When θ-Fe3C is calculated with r²SCAN+rVV10, the computed electronic band gap is 0.00 eV. In the lab, Fe3C (Pnma) shows a band gap of 0 eV (a metal, no gap).